Calculated properties

the reactant complex of the gas-phase reaction HfCpCl3 + Si(NH2)4 → Hf(NH2)Cl3 + Si(NH2)3(cyclo[CHCHCHCHCH]) (singlet; second reactant: a molecular model of an amino group; surface modeled: silicon nitride) was studied in PBE0-D3(BJ)//ωB97X-D3(BJ) (remark: not checked against measurements), where its H − H(separated reactants) at 298 K equals -67.1 kJ mol⁻¹.
an extra Mo atom in amorphous SiBCN with 8% H (charge +1, mean over cells' lowest sites) was studied in r2SCAN (remark: the glass is a bond-switching model; the guest binds to a flaw of the glass in some cells), where its Bader partial charge of molybdenum equals 1.37 e and its total spin magnetic moment equals 1.7 μB.
Within r2SCAN, an O atom (bonded to 3 In and 1 Zn; 2.44 Å from the defect) at an O vacancy (charge 0; the missing O was bonded to 3 In and 1 Ga; nearest metals In at 1.6 Å, In at 2.2 Å, In at 2.5 Å, Ga at 2.6 Å and Zn at 3.4 Å) in amorphous InGaZnO4 of low density (4.75 g/cm³) (remark: such values missed their lab check; a learned potential made the glass; the sign means little, as η is near 1) is found to have a ¹⁷O quadrupolar coupling constant C_Q of 1.46 MHz and a η (EFG) of 0.91.
atomic N adlayer on Mo(111) (1.2 nm² cell) was studied in optB88-vdW//rev-vdW-DF2 (remark: the surface itself rearranges), where its average formation energy per adsorbate at a coverage of 20.8 nm⁻², relative to gas-phase N2 equals -0.73 eV.
Within r²SCAN+rVV10//rev-vdW-DF2, the reaction [RuCl2(CO)3]2(g) → 2 Ru(s) + 3 C(s) + 3 CO2(g) + 2 Cl2(g) (remark: this method missed its lab check, putting depositions too far uphill) is found to have a ΔE_rxn (electronic) of 2.83 eV, a Gibbs reaction energy at 200 °C, all gases at 1 bar each of 0.57 eV, a Gibbs reaction energy at 300 °C, all gases at 1 bar each of 0.13 eV and a Gibbs reaction energy at 400 °C, all gases at 1 bar each of -0.30 eV.
wurtzite GaN with 50% Y on the cation sublattice (stress-free, one quasi-random Ga24Y24N48 cell, uniform polarization reversal through the layered hexagonal structure) was studied in PBEsol (remark: not checked against measurements), where its polarisation switching barrier equals 123.9 meV per formula unit and its ΔE(reversed − initial), same dopant site occupancy equals 8.3 meV per formula unit.
Within HSE06 on r²SCAN geometries, a Zn atom (bonded to 4 O; 3.30 Å from the defect) at an O vacancy (charge 0; the missing O was bonded to 4 Zn; nearest metals Zn at 1.5 Å, Zn at 1.8 Å, Zn at 1.9 Å, Zn at 2.8 Å and Zn at 3.3 Å) in amorphous In-Ga-Zn oxide (In:Ga:Zn = 1:1:4) (remark: such values missed their lab check; a learned potential made the glass) is found to have a ⁶⁷Zn quadrupolar coupling constant C_Q of 25.1 MHz.
Tricarbonyl(1,3-cyclohexadiene)ruthenium adsorbed on Cu2O(100) with a bridging OH density of 5.6 nm⁻², as a model of the native oxide on Cu (1.43 nm² cell) was studied in r²SCAN+rVV10 (remark: not checked against measurements), where its non-dissociative adsorption energy (negative if bound) equals -0.78 eV.
the gas-phase addition reaction of MoO2I2 with H2 giving Mo(OH)2I2 was studied in transition-state theory with Eckart tunneling on CCSD(T)//ωB97X-D3(BJ) (remark: not checked against measurements; needs a change of spin, so may be far slower; may be far slower at low pressure; a path in another spin may be far faster; its basis overbinds saddles with such heavy atoms, so the barrier is probably too low), where its log₁₀ k∞ at 100 °C (singlet PES, k∞ in cm³ molec⁻¹ s⁻¹) equals -40.0, its log₁₀ k∞ at 200 °C (singlet PES, k∞ in cm³ molec⁻¹ s⁻¹) equals -35.2, its log₁₀ k∞ at 300 °C (singlet PES, k∞ in cm³ molec⁻¹ s⁻¹) equals -31.5 and its log₁₀ k∞ at 400 °C (singlet PES, k∞ in cm³ molec⁻¹ s⁻¹) equals -28.7.
Within r²SCAN with semicore states, a Zn atom (bonded to 4 O at 1.98 to 1.99 Å) in amorphous phase of In-Ga-Zn-O with 2:3:1 cation stoichiometry (defect-free, quenched sample 2) (remark: such values missed their lab check; a learned potential made the glass) is found to have a ⁶⁷Zn quadrupolar coupling constant C_Q of 3.5 MHz.
Within PBEsol, monoclinic (P21/c) Hf0.5Zr0.5O2 with Al on 6.25% of the cation sites, compensating vacancies on 1.56% of the O sites and uncompensated vacancies on 1.56% of the O sites (stress-free, one quasi-random Hf15Zr15Al2O62 cell) (remark: not checked against measurements) is found to have a total energy relative to the ferroelectric orthorhombic phase (Pca21) of -30.3 meV per formula unit.
Within r2SCAN, H on an interstitial site at the Shockley partial with a 30° angle between Burgers vector and dislocation line in Si [#227] (Burgers vector 1/6⟨112⟩, line along ⟨110⟩, glide plane (111), core structure: glide set, with its core atoms paired along the line, one defect per 15.4 Å of line) (remark: this method missed its lab check) is found to have a dislocation binding energy of the defect with charge +1, positive if attractive of 0.64 eV, a dislocation binding energy of the defect with charge 0, positive if attractive of 0.82 eV and a dislocation binding energy of the defect with charge -1, positive if attractive of 0.68 eV.
coherently strained Ta on Au(100) was studied in r²SCAN+rVV10, where its biaxial misfit strain relative to the film's own bcc (100) plane (tensile positive) equals -12.0 % and its lattice mismatch strain of the film against fcc (100) at the same volume per atom (positive if the film is stretched) equals -1.2 %.
Within scalar-relativistic Hartree-Fock, the isolated neutral N–In diatomic system (lowest electronic state found, relative to the separate atoms) (remark: not checked against measurements) is found to have a V(r = 0.15 Å) of 11220.5 eV, a V(r = 0.2 Å) of 6551.3 eV, a V(r = 0.25 Å) of 4075.5 eV, a V(r = 0.3 Å) of 2667.1 eV, a V(r = 0.35 Å) of 1835.1 eV and a V(r = 0.4 Å) of 1317.3 eV.
an antiparallel-stacked HfSe2 bilayer in the AbC AcB configuration (at +2% biaxial strain, sites lettered from the bottom, anions in capitals) was studied in r²SCAN+rVV10 (remark: not checked against measurements), where its VBM at Γ relative to the vacuum level above equals -6.040 eV, its contribution of layer 1 from the bottom to the valence band maximum equals 72 %, its contribution of layer 2 from the bottom to the valence band maximum equals 28 %, its conduction band minimum at M relative to the top vacuum level equals -4.918 eV, its layer-projected weight of the conduction band minimum (CBM) on layer 1 from the bottom equals 11 % and its layer-projected weight of the conduction band minimum (CBM) on layer 2 from the bottom equals 89 %.
hydroxylated monoclinic HfO2(-111) with 2.3 terminal OH, 2.3 bridging OH and 2.3 H2O per nm², with H2O2 adsorbed (coverage 0.76 per nm², intact) was studied in HSE06-D3//r²SCAN+rVV10 (remark: not checked against measurements), where its energy of adsorption, negative when adsorption is favorable equals -1.31 eV.
Within r²SCAN+rVV10//rev-vdW-DF2, the reaction CHCHCHCHCCH* → CHCHCHCCH* + CH* on Al-terminated θ-CuAl2(001) (remark: not checked against measurements) is found to have a reaction energy for separately adsorbed reactants and products of -0.07 eV.
Within rev-vdW-DF2, atomic Al adsorbed on Al-terminated RuAl(100) (remark: this method missed its lab check) is found to have a ΔE_form vs. Al(s) of 0.77 eV.
Within r²SCAN + spin-orbit coupling + Boltzmann transport with a constant mean free path, ζ′-Au5Sn (r2SCAN structure) (remark: the same calculation in r2SCAN missed its lab check; the mean Hall coefficient's sign depends on the scattering that is assumed) is found to have an ordinary Hall coefficient R0 at 295 K in a weak field parallel to a (negative for electron-like carriers) of 0.708 ×10⁻¹⁰ m³/C, a RH (ordinary, B → 0, B ∥ c, T = 295 K, negative if electron-like) of 0.036 ×10⁻¹⁰ m³/C and a direction-averaged ordinary low-field Hall coefficient RH at 295 K (negative for electrons) of 0.484 ×10⁻¹⁰ m³/C.
AlBrI2 adsorbed on Al-terminated Al3Ti(110) was studied in rev-vdW-DF2, where its d(Al_ads–Ti_surf), shortest equals 2.66 Å, its shortest Al(adsorbate)–Al(surface) bond length equals 2.88 Å, its d(Br_ads–Al_surf), shortest equals 2.56 Å, its d(I_ads–Al_surf), shortest equals 2.87 Å, its intra-adsorbate Al–Br bond length equals 2.56 Å and its maximum Al–I bond distance in the adsorbate equals 2.75 Å.
Within HSE06 ΔSCF on r²SCAN+rVV10 geometries, a surface Si atom (bonded to 3 N, and to Cl of the adsorbate; 0.3 Å below the adsorbate-free surface's top heavy atom; one of 3 alike) beside reacted AlCl3 (split into Al (on N) and 3 × Cl (on Si)) on bare β-Si3N4 (0001) surface (coverage 0.67 per nm²) (remark: its lab check passed, but had no case like this; the surface is metastable, as it has a lower form; other products may be lower) is found to have a Si 2p3/2 binding energy (referenced to the vacuum level of the adsorbate-free surface, calibrated to one measured line) of 107.78 eV and a Si 2p3/2 binding energy shift relative to the substrate peak of 0.96 eV.
Within HSE06 on r²SCAN geometries, an O atom (bonded to 2 In and 1 Ga; 2.81 Å from the defect) at an O vacancy (charge +2; the missing O was bonded to 3 In and 1 Zn; nearest metals In at 2.2 Å, In at 2.2 Å, In at 2.4 Å, Zn at 2.9 Å and In at 3.6 Å) in amorphous phase of In-Ga-Zn-O with 2:1:1 cation stoichiometry (remark: such values missed their lab check; a learned potential made the glass; includes a lasting rearrangement of the glass) is found to have a ¹⁷O quadrupolar coupling constant C_Q of 4.46 MHz.
a regular As-As bond with added F near the interface of Al2O3 on As-terminated In0.5Ga0.5As(001) (1.2 Å into the In0.5Ga0.5As from interface 1, the upper As-terminated (001) face of In0.5Ga0.5As against Al2O3) was studied in r2SCAN (remark: one site in one model; the passivant doesn't stay bonded at the defect; includes a wider rearrangement of the stack; not checked against measurements), where its F binding energy at fixed charge state q = +1 (free-atom reference, positive = bound) equals 4.56 eV, its F binding energy at fixed charge state q = 0 (free-atom reference, positive = bound) equals 5.10 eV, its binding energy (BE) relative to gas-phase atomic F (EF − E_VBM = 0 in In0.5Ga0.5As, positive means bound) equals 5.37 eV, its binding energy relative to an isolated F atom with the Fermi level at midgap of In0.5Ga0.5As (positive = bound) equals 5.46 eV and its BE w.r.t. free F atom (positive = bound, EF at In0.5Ga0.5As CB edge) equals 5.56 eV.
An As atom (bonded to 3 Cu of the surface) of reacted AsCl3 (split into As (on Cu) and 3 × Cl (on Cu)) on bare (111)-oriented copper surface (coverage 1.14 per nm²) was studied in RPBE ΔSCF on r²SCAN+rVV10 geometries (remark: not checked against measurements; other products may be lower), where its As 3d5/2 binding energy shift relative to As bonded to 3 Cl in gas-phase AsCl3, with the work function of the adsorbate-free surface added equals -6.51 eV.